Calculated properties

According to HSE, an In atom (bonded to 5 O at 2.01 to 2.15 Å; 3.8 Å from the defect's centre; 4.8 Å into the amorphous InGaZnO4 from the interface) at interstitial O (charge 0; 3.2 Å into the amorphous InGaZnO4 from the interface) in a stack of amorphous SiO₂/amorphous InGaZnO₄ heterostructure (remark: one small model of the interface; includes a wider rearrangement of the stack) has an IAO partial charge on In in the ground state of 1.17 e.